First-principles data

Crystal & Space group & Functional & Remark & Result \\
\hline
B1 O4 Ta1 & #141 & PET-OMAD-S (machine-learned potential) & - & shear modulus (Hill average) 154.9 GPa; Young's modulus (Hill average) 392.4 GPa; elastic constant C11 563.9 GPa; elastic constant C12 37.00 GPa; elastic constant C13 186.6 GPa; elastic constant C33 610.0 GPa \\
Sr2CdSe2F2 & P-4m2 & DFT (PBEsol) & - & shear modulus (Hill average) 27.99 GPa; Young's modulus (Hill average) 71.74 GPa; elastic constant C11 106.0 GPa; elastic constant C12 24.25 GPa; elastic constant C13 39.51 GPa \\
Ga2 Mg1 O4 & #63 & DFT (PBEsol) & - & shear modulus (Hill average) 89.07 GPa; Young's modulus (Hill average) 231.1 GPa; Poisson's ratio (Hill average) 0.297; longitudinal speed of sound in a polycrystal 7.344 km/s; transverse speed of sound in a polycrystal 3.943 km/s \\
Al2 B2 Ga1 Sb5 & #160 & DFT (PBEsol) & - & shear modulus (Hill average) 35.91 GPa; Young's modulus (Hill average) 90.73 GPa; elastic constant C11 109.6 GPa; elastic constant C12 37.84 GPa; elastic constant C13 34.13 GPa; elastic constant C33 147.3 GPa \\
Ga1 V5 & #65 & PET-OMat-S (machine-learned potential) & - & shear modulus (Hill average) 57.51 GPa; Young's modulus (Hill average) 154.6 GPa; Poisson's ratio (Hill average) 0.344; longitudinal speed of sound in a polycrystal 6.064 km/s; transverse speed of sound in a polycrystal 2.955 km/s; elastic Debye temperature 413.8 K \\
C1 O1 Ti2 & #160 & MACE-MPA-0 (machine-learned potential) & - & shear modulus (Hill average) 91.93 GPa; Young's modulus (Hill average) 236.8 GPa; elastic constant C11 356.3 GPa; elastic constant C12 105.4 GPa; elastic constant C13 88.60 GPa; elastic constant C33 396.7 GPa \\
In2 Ir2 La1 & #139 & DFT (PBEsol) & - & shear modulus (Hill average) 9.51 GPa; Young's modulus (Hill average) 27.75 GPa; Poisson's ratio (Hill average) 0.460 \\
Na2TlNbO4 & I-42m & MACE-MPA-0 (machine-learned potential) & doubtful: it relaxed to a cell whose proportions differ from the given one's by over 8% & shear modulus (Hill average) 6.08 GPa; Young's modulus (Hill average) 16.94 GPa; elastic constant C11 71.25 GPa; elastic constant C12 30.90 GPa; elastic constant C13 32.84 GPa; elastic constant C33 23.42 GPa \\
Bi1 In2 Sb1 Se4 & #10 & DFT (PBEsol) & - & shear modulus (Hill average) 23.39 GPa; Young's modulus (Hill average) 59.74 GPa; Poisson's ratio (Hill average) 0.277; longitudinal speed of sound in a polycrystal 3.340 km/s; transverse speed of sound in a polycrystal 1.855 km/s; elastic Debye temperature 205.6 K \\
DyY2Si6 & R-3m & PET-OMat-S (machine-learned potential) & - & shear modulus (Hill average) 14.00 GPa; Young's modulus (Hill average) 39.69 GPa; elastic constant C11 98.15 GPa; elastic constant C12 94.66 GPa; elastic constant C13 57.16 GPa; elastic constant C33 114.1 GPa \\
K2Cd2F4BrCl & I4mm & DFT (PBEsol) & - & shear modulus (Hill average) 9.45 GPa; Young's modulus (Hill average) 25.74 GPa; elastic constant C11 62.47 GPa; elastic constant C12 25.67 GPa; elastic constant C13 26.40 GPa \\
ordered PbSi$_{0.5}$Ge$_{2.5}$ & #8 & PET-OMAD-S (machine-learned potential) & - & shear modulus (Hill average) 22.52 GPa; Young's modulus (Hill average) 58.84 GPa; highest zone-centre vibration of the computed cell 341.7 cm⁻¹; energy of mixing from PbSi3 and PbGe3 in the C2/m structure 3.501 meV/atom; Poisson's ratio (Hill average) 0.306; longitudinal speed of sound in a polycrystal 3.575 km/s \\
Ca1 N1 Ni1 P1 & #129 & MACE-MPA-0 (machine-learned potential) & - & shear modulus (Hill average) 67.11 GPa; Young's modulus (Hill average) 168.5 GPa; elastic constant C11 181.1 GPa; elastic constant C12 45.66 GPa; elastic constant C13 90.27 GPa; elastic constant C33 257.4 GPa \\
C1 Mg2 Sc6 & #225 & DFT (PBEsol) & - & shear modulus (Hill average) 27.61 GPa; Young's modulus (Hill average) 72.22 GPa; elastic constant C11 74.34 GPa; elastic constant C12 56.87 GPa; elastic constant C44 56.64 GPa; Poisson's ratio (Hill average) 0.308 \\
Ba2NiSeO6 & Fm-3m & PET-OMat-S (machine-learned potential) & not the ground state & shear modulus (Hill average) 67.78 GPa; Young's modulus (Hill average) 172.1 GPa; elastic constant C11 182.1 GPa; elastic constant C12 95.70 GPa; elastic constant C44 91.69 GPa; Poisson's ratio (Hill average) 0.270 \\
Al3 As1 P1 Sb1 & #156 & DFT (PBEsol) & - & shear modulus (Hill average) 36.43 GPa; Young's modulus (Hill average) 92.73 GPa; elastic constant C11 122.7 GPa; elastic constant C12 42.62 GPa; elastic constant C13 36.51 GPa \\
Al5 Co2 Ga1 Ti4 & #139 & PET-OMat-S (machine-learned potential) & - & shear modulus (Hill average) 79.86 GPa; Young's modulus (Hill average) 197.3 GPa; highest zone-centre vibration of the computed cell 357.9 cm⁻¹; energy of mixing from Ti2CoAl3 and Ti2CoGa3 in the P4/mmm structure -21.19 meV/atom; Poisson's ratio (Hill average) 0.235; longitudinal speed of sound in a polycrystal 6.880 km/s \\
Ni2 Pd1 Pt3 Sb6 & #148 & MACE-MPA-0 (machine-learned potential) & - & shear modulus (Hill average) 37.84 GPa; Young's modulus (Hill average) 102.0 GPa; highest zone-centre vibration of the computed cell 205.2 cm⁻¹; energy of mixing from NiPtSb2 and PdPtSb2 in the P-3m1 structure 6.472 meV/atom; Poisson's ratio (Hill average) 0.348; longitudinal speed of sound in a polycrystal 3.918 km/s \\
B2 Mo2 Pt1 & #71 & MACE-MPA-0 (machine-learned potential) & - & shear modulus (Hill average) 107.3 GPa; Young's modulus (Hill average) 294.0 GPa; Poisson's ratio (Hill average) 0.370; longitudinal speed of sound in a polycrystal 6.608 km/s; transverse speed of sound in a polycrystal 3.005 km/s; elastic Debye temperature 447.9 K \\
Si1 Zn4 & #229 & PET-MAD-S 1.6 (machine-learned potential) & - & shear modulus (Hill average) 15.43 GPa; Young's modulus (Hill average) 43.19 GPa; elastic constant C11 76.76 GPa; elastic constant C12 68.71 GPa; elastic constant C44 34.49 GPa; Poisson's ratio (Hill average) 0.399 \\
MnRuAl & P4/nmm & PET-OMat-S (machine-learned potential) & - & shear modulus (Hill average) 110.1 GPa; Young's modulus (Hill average) 280.1 GPa; elastic constant C11 331.8 GPa; elastic constant C12 132.5 GPa; elastic constant C13 172.2 GPa; elastic constant C33 238.3 GPa \\
Cu4 Li1 Rh1 & #216 & PET-MAD-S 1.6 (machine-learned potential) & - & shear modulus (Hill average) 61.85 GPa; Young's modulus (Hill average) 160.0 GPa; elastic constant C11 194.3 GPa; elastic constant C12 96.60 GPa; elastic constant C44 72.43 GPa; Poisson's ratio (Hill average) 0.293 \\
SrVF6 & R-3m & DFT (PBEsol) & - & shear modulus (Hill average) 13.88 GPa; Young's modulus (Hill average) 38.83 GPa; elastic constant C11 85.32 GPa; elastic constant C12 63.77 GPa; elastic constant C13 38.43 GPa; elastic constant C33 121.9 GPa \\
Ag3 La1 Si2 & #65 & PET-MAD-S 1.6 (machine-learned potential) & - & shear modulus (Hill average) 32.35 GPa; Young's modulus (Hill average) 86.71 GPa; Poisson's ratio (Hill average) 0.340; longitudinal speed of sound in a polycrystal 4.259 km/s; transverse speed of sound in a polycrystal 2.096 km/s; elastic Debye temperature 260.3 K \\
InAl4BiSb4 & Cm & PET-MAD-S 1.6+D3(BJ) (machine-learned potential) & - & shear modulus (Hill average) 24.56 GPa; Young's modulus (Hill average) 63.21 GPa; Poisson's ratio (Hill average) 0.286; longitudinal speed of sound in a polycrystal 4.057 km/s; transverse speed of sound in a polycrystal 2.219 km/s; elastic Debye temperature 235.6 K \\
As1 Ga1 In2 Sb2 & #119 & PET-MAD-S 1.6 (machine-learned potential) & - & shear modulus (Hill average) 24.34 GPa; Young's modulus (Hill average) 62.47 GPa; elastic constant C11 83.64 GPa; elastic constant C12 21.33 GPa; elastic constant C13 37.87 GPa; elastic constant C33 70.79 GPa \\
Rb2SiH6 & Fm-3m & DFT (r2SCAN) & - & shear modulus (Hill average) 10.71 GPa; Young's modulus (Hill average) 27.13 GPa; elastic constant C11 32.56 GPa; elastic constant C12 12.72 GPa; elastic constant C44 11.28 GPa \\
In2Ga3Al2Sb7 & R3m & PET-MAD-S 1.6 (machine-learned potential) & - & shear modulus (Hill average) 24.76 GPa; Young's modulus (Hill average) 63.14 GPa; elastic constant C11 84.08 GPa; elastic constant C12 29.46 GPa; elastic constant C13 25.18 GPa; elastic constant C33 93.52 GPa \\
Cd2 Mg1 S8 Zn5 & #156 & PET-OMat-S+D3(BJ) (machine-learned potential) & - & shear modulus (Hill average) 25.00 GPa; Young's modulus (Hill average) 66.87 GPa; elastic constant C11 101.3 GPa; elastic constant C12 52.97 GPa; elastic constant C13 45.24 GPa; elastic constant C33 128.0 GPa \\
Bi2 F8 Zn1 & #12 & WC & - & shear modulus (Hill average) 25.08 GPa; Young's modulus (Hill average) 68.99 GPa; transverse speed of sound in a polycrystal 1.919 km/s; elastic Debye temperature 266.9 K \\
Ca1 Ge1 Sr1 & #216 & PET-OMat-S (machine-learned potential) & - & shear modulus (Hill average) 18.73 GPa; Young's modulus (Hill average) 46.84 GPa; elastic constant C11 70.47 GPa; elastic constant C12 11.66 GPa; elastic constant C44 13.74 GPa; Poisson's ratio (Hill average) 0.250 \\
Cd3 Mg1 Se2 Te2 & #156 & PET-OMat-S (machine-learned potential) & - & shear modulus (Hill average) 13.80 GPa; Young's modulus (Hill average) 37.03 GPa; elastic constant C11 58.58 GPa; elastic constant C12 32.08 GPa; elastic constant C13 26.01 GPa; elastic constant C33 66.30 GPa \\